Computed values

| Formula | Space group | System | Functional | Longitudinal (P-wave) modulus fed into AMSET [GPa] |
|---|---|---|---|---|
| Zn26SnO27 | F-43m | temperature: 300, carriers: electrons, doping: 19 | DFT (r2SCAN) | 194 |